r²SCAN+rVV10 gives the Au(100)/cubic CdSe(100) interface, lattice match 3 (remark: this method failed a lab check: work of separation) an interface separation energy of 1.22 J/m².
r²SCAN+rVV10 gives the TaGe2(10-10)/GaP(110) interface (remark: this method failed a lab check: work of separation) an interface separation energy of 1.81 J/m².